Calculated properties

Q: What does MACE-MPA-0 (machine-learned potential) give for the Pd-Pt-Sn compound Pd5PtSn8 [P2/m, #10]?
A: The ΔHf is -0.4 eV atom⁻¹.

Q: What does r²SCAN give for Sb substituting for Sn in MgCd3Sn2O8 [Imm2] (1 in 4)?
A: The theoretical largest energy gap near the Fermi level is 1.064 eV and the theoretical energy of the lowest unoccupied state relative to the highest occupied state is 0.000 eV.